First-principles data

HSE06 hybrid DFT predicts that intermetallic MnCu$_2$Zn (P4/mmm) (-1% biaxial strain parallel to (001)) has a density of states within about 0.4 eV of the Fermi level of 0.280 states/eV per atom and a largest spin moment on one atom of 4.166 μB.
SOGGA11 predicts that intermetallic MgSc$_3$Ru$_6$Ni$_2$ (R3m) has a density of states within about 0.4 eV of the Fermi level of 0.894 states/eV per atom.